{"compound": "In16Au2Ag3Ni3", "space_group": "I222", "method": "hybrid DFT (HSE06)", "average DOS within approximately ±0.4 eV of the Fermi level [states/eV per atom]": 0.344, "ΔE_mix vs. Ibam Ag3AuIn8 and Ibam Ni3AuIn8 [meV atom⁻¹]": 25.20}
{"compound": "Mg2SiO4(001) slab", "space_group": "Fddd", "system": "d_slab = 8.1 Å", "method": "HISS", "CBM depth below vacuum [eV]": 2.7}
{"compound": "MgY3Pd4", "space_group": "P4/mmm", "system": "neutral B interstitial, 32-atom cell, from the pure elements", "method": "PET-MAD-S 1.6 (machine-learned potential)", "E_f [eV]": 1.2}
{"compound": "CoW(10-10) slab", "space_group": "R-3m", "system": "d_slab = 4.6 Å", "method": "DFT (r2SCAN)", "workfunction [eV]": 4.6}
{"compound": "Ir5Mo", "space_group": "Amm2", "method": "PBEsol+DMFT", "calculated band-gap energy [eV]": 0.0}
{"compound": "GaAlSc6O", "space_group": "F-43m", "method": "DFT-PBEsol", "V/N [A^3/atom]": 18}
{"compound": "SnZr4PN2", "space_group": "P-6m2", "system": "V_{Sn}⁰ defect, 32-atom simulation cell", "method": "DFT (LDA)", "average DOS within approximately ±0.4 eV of the Fermi level [states/eV per atom]": 0.415}
{"compound": "Ni7Co5Fe4", "space_group": "P2/m", "system": "Fe_{Ni}⁰ defect (site 4 of 4), 32-atom simulation cell", "method": "DFT-PBEsol", "average DOS within approximately ±0.4 eV of the Fermi level [states/eV per atom]": 0.958, "spin polarization ratio near the Fermi energy [%]": -41.68, "net spin magnetisation per cell [Bohr magnetons]": 47.63, "maximum atom-resolved spin moment [Bohr magnetons]": 2.706}
{"compound": "LaNi2Zn5", "space_group": "Immm", "system": "(010) surface, 3.6 Å film", "method": "r2SCAN+rVV10", "average DOS within approximately ±0.2 eV of the Fermi level [states/eV per atom]": 0.318}
{"compound": "MgZnGa4O8", "space_group": "C2/m", "system": "neutral O vacancy (next to 3 Ga and 1 Mg), 28-atom cell", "method": "DFT (r2SCAN)", "average outward displacement of the defect's nearest neighbors [angstrom]": -0.036, "largest displacement of a host atom [angstrom]": 0.214}
{"compound": "CdBa2PoO6", "space_group": "Fm-3m", "system": "N_{O} defect, substituted fraction x = 1/24", "method": "DFT (r2SCAN)", "net spin magnetisation per cell [Bohr magnetons]": 1.074, "maximum atom-resolved spin moment [Bohr magnetons]": 0.801}
{"compound": "Sc4ZnMgSe8", "space_group": "F-43m", "method": "mBJ", "conduction-band effective mass [m0]": 0.42}
{"compound": "Si2C", "space_group": "P2/m", "method": "DFT-PBEsol", "V/N [A^3/atom]": 13}
{"compound": "chalcopyrite AlAgSe2", "space_group": "I-42d", "system": "Rh_{Al} defect, substituted fraction x = 1/8", "method": "DFT-PBEsol", "calculated energy of the lowest unoccupied state relative to the highest occupied state [eV]": 0.000}
{"compound": "ZrRhAs", "space_group": "Pnma", "method": "DFT (LDA)", "remark": "doubtful: it includes the strain energy of another functional's geometry", "formation enthalpy [eV/atom]": -1.1}
{"compound": "Yb3LaS6", "space_group": "P21/m", "method": "DFT (r2SCAN)", "lattice constant a [angstrom]": 10.97, "unit-cell parameter b [angstrom]": 3.989, "c lattice constant [angstrom]": 11.29}
{"compound": "Heusler InNi2Mg", "method": "DFT (r2SCAN)", "average DOS within approximately ±0.2 eV of the Fermi level [states/eV per atom]": 0.583, "average v_F [10⁵ m/s]": 5.823}
{"compound": "Rh8Nb(001) slab", "space_group": "I4/mmm", "system": "d_slab = 7.6 Å", "method": "hybrid DFT (HSE06)", "calculated band-gap energy [eV]": 0.0}
{"compound": "HfGe2", "system": "(100) film, about 8 Å thick, with Si for the outermost Ge", "method": "DFT-PBEsol", "workfunction [eV]": 4.6}
{"compound": "Al3Ga4InN8", "space_group": "Cm", "system": "V_{N}⁰ defect (site 2 of 8), pure-element reservoirs, 32-atom supercell", "method": "hybrid DFT (HSE06)", "E_f [eV]": 5.4}
{"compound": "AlGa3N2P2", "space_group": "R3m", "method": "hybrid DFT (HSE06)", "remark": "doubtful: it includes the strain energy of another functional's geometry", "formation enthalpy [eV/atom]": -0.3}
{"compound": "In3Ag", "space_group": "Pm-3m", "system": "Ag_{In}⁰ defect (8-fold site), 24-atom simulation cell", "method": "DFT (r2SCAN)", "remark": "doubtful", "average DOS within approximately ±0.4 eV of the Fermi level [states/eV per atom]": 0.388}
{"compound": "Ca6InO8", "space_group": "Fm-3m", "system": "neutral In-on-Ca antisite, 30-atom cell, from the pure elements", "method": "DFT (r2SCAN)", "E_f [eV]": 1.1}
{"compound": "Cd5STeSe3", "space_group": "Cm", "method": "DFT-PBEsol", "formation enthalpy [eV/atom]": -0.4}
{"compound": "In3Se2S2(001) slab", "space_group": "C2/m", "system": "d_slab = 19.9 Å", "method": "hybrid DFT (HSE06)", "remark": "doubtful: it includes the strain energy of another functional's geometry", "surface energy per unit area [J/m^2]": 0.2}
{"compound": "Ca2HfZrSb4", "space_group": "P2/m", "system": "neutral Ca vacancy (site 1 of 2), 32-atom cell", "method": "DFT-PBEsol", "average DOS within approximately ±0.4 eV of the Fermi level [states/eV per atom]": 0.315}
{"compound": "inverse perovskite InTi3N", "system": "Rh_{Ti} defect, substituted fraction x = 1/24", "method": "DFT-PBEsol", "remark": "doubtful: the moment doesn't fit the electron count, so bands are partly filled on this k-mesh", "calculated energy of the lowest unoccupied state relative to the highest occupied state [eV]": 0.000}
{"compound": "Cu5Co2(100) slab", "space_group": "Immm", "system": "d_slab = 4.9 Å", "method": "DFT (r2SCAN)", "nearest-neighbor distance averaged over all atoms [angstrom]": 2.425, "separation of the film's two opposite outermost atomic planes [angstrom]": 3.567, "shortest interatomic contact [angstrom]": 2.358}
{"compound": "NbCoAl", "space_group": "I4mm", "system": "Ta substituting for Nb, 1 in 9", "method": "DFT-PBEsol", "average DOS within approximately ±0.4 eV of the Fermi level [states/eV per atom]": 0.858, "spin polarization ratio near the Fermi energy [%]": -0.50, "net spin magnetisation per cell [Bohr magnetons]": 0.430, "maximum atom-resolved spin moment [Bohr magnetons]": 0.055}
{"compound": "chalcopyrite MgSiAs2", "space_group": "I-42d", "system": "Nb substituting for Mg, 1 in 16", "method": "PBEsol+SOC", "remark": "doubtful: the moment doesn't fit the electron count, so bands are partly filled on this k-mesh", "net spin magnetisation per cell [Bohr magnetons]": 1.127, "maximum atom-resolved spin moment [Bohr magnetons]": 0.697, "magnitude of the largest atomic orbital magnetic moment [Bohr magnetons]": 0.056}
{"compound": "Cd5HgS2Te4", "space_group": "P3m1", "system": "As substituting for Te (site 4 of 4), 1 in 12", "method": "N12", "ΔE_sub [eV]": 1.1}
{"compound": "ordered InP0.5As0.5(110) slab", "space_group": "P4/mmm", "system": "d_slab = 13.9 Å", "method": "DFT (r2SCAN)", "surface energy per unit area [J/m^2]": 0.4}